DFT results

Compound, Symmetry, System, Functional, Remark, Result
copper molybdate-III (001) surface, P-1, film 17.4 angstroms in thickness, PET-OMat-S (machine-learned potential), not the ground state, surface energy 0.26 J/m2
Mg2AgF5, Cmcm, "neutral F vacancy (site 1 of 3), 48-atom cell", r2SCAN+D4, -, calculated widest gap near the Fermi level 1.275 eV; calculated gap between filled and empty levels 0.630 eV
MgScRhPd (110) surface, F-43m, film 8.9 angstroms in thickness, HSE06, doubtful: it includes the strain energy of another functional's geometry, surface energy 1.44 J/m2
Cu2RhTi3, P4/mmm, -, PBEsol, -, density of states within about 0.4 eV of the Fermi level 1.132 states/eV per atom; spin polarisation near the Fermi level 0.45 %; largest spin moment on one atom 0.455 μB
NbMoN2, P63/mmc, -, r2SCAN, -, density of states within about 0.4 eV of the Fermi level 0.275 states/eV per atom
BaCuSi (100) surface, P4/nmm, film 8.3 angstroms in thickness, rVV10, -, work function 3.09 eV
SrCu2O2, I41/amd, "point defect Ag_Cu, substituted fraction x = 1/12", r2SCAN, -, substitution energy 0.59 eV
KCN (potassium cyanide), Cc, -, PBEsol, -, shortest distance between two atoms 1.175 Å